First-principles data

CrYSbO₆ [P-31c] by r²SCAN+U => magnetic moment 0.22 Bohr magnetons per atom
AgLi₂AsS₄ [I-4] by DFT-r2SCAN => magnetic moment 0.00 Bohr magnetons per atom
Y6CrGe [C2/m] by DFT-r2SCAN => magnetic moment 0.00 Bohr magnetons per atom
HgSe2 [Pa-3] by r²SCAN+rVV10 => magnetic moment 0.00 Bohr magnetons per atom
InMnYO₅ [Pnma] by r²SCAN+U => magnetic moment 0.00 Bohr magnetons per atom
VInF₆ [R-3] by DFT-r2SCAN (remark: the magnetic order is undecided) => magnetic moment 0.25 Bohr magnetons per atom
HfAg₂CaO₄ [Pbcn] by DFT-r2SCAN => magnetic moment 0.00 Bohr magnetons per atom
AgRuPO5 [I4/mmm] by r²SCAN+rVV10 => magnetic moment 0.00 Bohr magnetons per atom